Computed values

Calculations on carbon trapped by the cobalt vacancy in CoSi in P213 with r2SCAN+rVV10 on rescaled r2SCAN geometries (remark: not checked against measurements) yield a log10 of the vacancies per host atom needed to trap half of the C (100 °C) of -11.3, a log10 of the vacancies per host atom needed to trap half of the C (400 °C) of -6.5 and a log10 of the vacancies per host atom needed to trap half of the C (800 °C) of -4.3.
With r2SCAN meta-GGA, we obtain for C bound to a monovacancy in Nb in Im-3m (remark: not checked against measurements) a log10 of the vacancies per host atom needed to trap half of the C (100 °C) of -6.3, a log10 of the vacancies per host atom needed to trap half of the C (400 °C) of -3.9 and a log10 of the vacancies per host atom needed to trap half of the C (800 °C) of -2.8.
With r2SCAN meta-GGA, we obtain for carbon trapped by the silicon vacancy in TiSi2 in Fddd (remark: not checked against measurements) a log10 of the vacancies per host atom needed to trap half of the C (100 °C) of -20.7, a log10 of the vacancies per host atom needed to trap half of the C (400 °C) of -11.7 and a log10 of the vacancies per host atom needed to trap half of the C (800 °C) of -7.5.
Calculations on carbon trapped by the nickel vacancy in Ni2Al3 in P-3m1 with r2SCAN+rVV10 on rescaled r2SCAN geometries (remark: not checked against measurements) yield a log10 of the vacancies per host atom needed to trap half of the C (100 °C) of -16.1, a log10 of the vacancies per host atom needed to trap half of the C (400 °C) of -9.1 and a log10 of the vacancies per host atom needed to trap half of the C (800 °C) of -5.9.
With r2SCAN meta-GGA, we obtain for carbon trapped by the ruthenium vacancy in RuSi in Pm-3m (remark: not checked against measurements) a log10 of the vacancies per host atom needed to trap half of the C (100 °C) of -14.8, a log10 of the vacancies per host atom needed to trap half of the C (400 °C) of -8.6 and a log10 of the vacancies per host atom needed to trap half of the C (800 °C) of -5.8.
With r2SCAN+rVV10 on rescaled r2SCAN geometries, we obtain for carbon trapped by the nickel vacancy in NiAl in Pm-3m (remark: not checked against measurements) a log10 of the vacancies per host atom needed to trap half of the C (100 °C) of -7.2, a log10 of the vacancies per host atom needed to trap half of the C (400 °C) of -4.2 and a log10 of the vacancies per host atom needed to trap half of the C (800 °C) of -2.8.
Calculations on C trapped at a vacancy of Al in OsAl in Pm-3m with r2SCAN meta-GGA (remark: not checked against measurements; the lone vacancy reconstructs, with one Os atom moved from its own site to a site of Al) yield a log10 of the vacancies per host atom needed to trap half of the C (100 °C) of -9.7, a log10 of the vacancies per host atom needed to trap half of the C (400 °C) of -5.3 and a log10 of the vacancies per host atom needed to trap half of the C (800 °C) of -3.3.
With RPBE on rescaled r2SCAN geometries, we obtain for C trapped at a vacancy of Al in CoAl in Pm-3m (remark: not checked against measurements; run without spin, though r2SCAN would give the crystal moments) a log10 of the vacancies per host atom needed to trap half of the C (100 °C) of -29.1, a log10 of the vacancies per host atom needed to trap half of the C (400 °C) of -16.5 and a log10 of the vacancies per host atom needed to trap half of the C (800 °C) of -10.6.
With PBEsol on rescaled RPBE geometries, we obtain for C trapped at a vacancy in Fe in Im-3m (ferromagnetic) (remark: not checked against measurements) a log10 of the vacancies per host atom needed to trap half of the C (100 °C) of -14.3, a log10 of the vacancies per host atom needed to trap half of the C (400 °C) of -8.2 and a log10 of the vacancies per host atom needed to trap half of the C (800 °C) of -5.3.
With r2SCAN+rVV10 on rescaled r2SCAN geometries, we obtain for carbon trapped by the aluminum vacancy in TiAl in P4/mmm (remark: not checked against measurements; run without spin, though r2SCAN would give the crystal moments) a log10 of the vacancies per host atom needed to trap half of the C (100 °C) of -3.5, a log10 of the vacancies per host atom needed to trap half of the C (400 °C) of -2.2 and a log10 of the vacancies per host atom needed to trap half of the C (800 °C) of -1.7.
Calculations on carbon trapped by the silicon vacancy in TiSi in Pnma with r2SCAN meta-GGA (remark: not checked against measurements) yield a log10 of the vacancies per host atom needed to trap half of the C (100 °C) of -34.5, a log10 of the vacancies per host atom needed to trap half of the C (400 °C) of -19.5 and a log10 of the vacancies per host atom needed to trap half of the C (800 °C) of -12.6.